Computed values

* ZnRb2Po2 (#72): HSE06 hybrid DFT calculated direct gap E_g,dir 1.968 eV